DFT results

| Formula | Space group | Theory | Computed minimum vertical gap between the valence and conduction bands [eV] |
|---|---|---|---|
| tetragonal Mg2NiO4 | No. 91 | HSE06 | 3.27 |